Q: What does DFT (r2SCAN) give for Ni6SiS2 in I4mm?
A: The shear modulus is 70 GPa and the Young's modulus is 182 GPa.

Task: estimate the DFT (r2SCAN) result for W2Fe3Si in P6_3/mmc.
Answer: shear modulus 136 GPa and Young's modulus 343 GPa

Q: What does DFT (r2SCAN) give for Ni2GaGe3 in R3m?
A: The shear modulus is 45 GPa and the Young's modulus is 120 GPa.

Task: estimate the DFT (r2SCAN) result for YRh5 in P6/mmm.
Answer: shear modulus 83 GPa and Young's modulus 218 GPa

Task: estimate the r²SCAN+rVV10 result for K3Cu3As2 in R-3m.
Answer: shear modulus 14 GPa and Young's modulus 37 GPa

Q: What does r²SCAN+U+rVV10 give for calcium ferrite (CaFe2O4)?
A: The shear modulus is 99 GPa and the Young's modulus is 251 GPa.

Task: estimate the DFT (r2SCAN) result for Mn3FeAl4 in I4/mmm.
Answer: shear modulus 77 GPa and Young's modulus 185 GPa

Task: estimate the r²SCAN+rVV10 result for Bi3AlS6 in P2_1/m.
Answer: shear modulus 15 GPa and Young's modulus 37 GPa